Crystal & System & Method & Remark & ⁷¹Ga quadrupolar coupling constant C_Q [MHz] \\
\hline
low-density a-InGaZnO$_4$ model with ρ = 5.24 g·cm⁻³ & Ga atom (bonded to 5 O; to 4 O without the defect; 3.78 Å from the defect) at an O vacancy (charge 0; the missing O was bonded to 2 In and 1 Zn; nearest metals In at 1.6 Å, In at 1.7 Å, Zn at 2.2 Å, Ga at 3.2 Å and Zn at 3.3 Å) & LAK on r2SCAN geometries & such values missed their lab check; a learned potential made the glass & 18.4 \\